| formula | space group | system | method | remark | calculated E_gap [eV] |
|---|---|---|---|---|---|
| tetragonal Ti3In | P4/mmm | - | HISS | - | 0.00 |
| tetragonal CaAgBi | P4/nmm | - | LAK | - | 0.00 |
| cubic Ni2In | Fd-3m | - | WC | - | 0.00 |
| orthorhombic WTaTe4 | Cmm2 | - | HSE06 | - | 0.00 |
| Ru2Ni3Al3Si2 | Amm2 | +3% biaxial strain in the (001) plane | r2SCAN | - | 0.00 |
| VRuFeIn | F-43m | on the lattice of TaRuFeIn | r2SCAN | doubtful: the cells may be in different spin or electronic states, so their differences needn't come from the stated change | 0.00 |
| monoclinic AuCl3 | P2_1/c | 4 GPa | evGW0@PBEsol | - | 2.80 |
| orthorhombic Hg2MgO3 | Cmc2_1 | - | PBEsol | - | 0.00 |
| KNaAl2Ge2 | P4mm | at 4 GPa | PBEsol | - | 0.00 |
| Sn4H8N2S2 | C2/c | - | DSH | - | 3.44 |
| rhombohedral Mg3HgS2Se2 | R3m | - | r2SCAN | - | 1.57 |
| trigonal PbBiPO6 | P312 | constrained to the BaBiPO6 lattice | HSE06 | - | 2.49 |